According to DFT (PBE), TaWB3 (Cmcm) has a volume of 9.7 Å³/atom.

At the r2SCAN+rVV10 level, RaGeF4 (Aem2) shows an energy of formation of -3.26 eV/atom.

At the r2SCAN meta-GGA level, MgRhF$_7$ (#74) shows a net moment of 0.00 μB/atom.

At the r2SCAN+U, with Eu²⁺ and U = 5 eV level, K$_2$EuTa$_2$O$_7$ (#139) shows a band gap with the 4f electrons by r2SCAN+U of 0.71 eV.